Computed values

crystal	system	method	remark	result
N on O's site in amorphous Ga-Zn oxide (Ga:Zn = 2:1)	at an O site originally bonded to Ga at 1.82 Å, Ga at 1.95 Å, Zn at 1.98 Å	HSE06 (relaxed in HSE06)	a learned potential made the glass; not checked against measurements, and a related check on crystals missed; one site in one model	donor ionization energy (+/0) 1.01 eV; transition level ε(0/−) measured down from the CBM 0.79 eV; transition level ε(+/−) measured from the VBM 2.33 eV; transition level ε(+/0) measured from the VBM 2.22 eV; acceptor ionization energy (0/−) 2.44 eV
interstitial O in amorphous InGaZnO4 of low density (5.24 g/cm³)	at a site where it rests at charge 0 as a peroxide ion, with O bonded to Ga at 1.93 Å, Zn at 2.25 Å, In at 2.48 Å, and O bonded to Zn at 2.11 Å, In at 2.15 Å, Zn at 2.38 Å	hybrid DFT (HSE06)	a learned potential made the glass; not checked against measurements, and a related check on crystals missed; the RPA puts such levels lower in energy; one site in one model; includes a lasting rearrangement of the glass	transition level ε(0/2−) measured down from the CBM 1.29 eV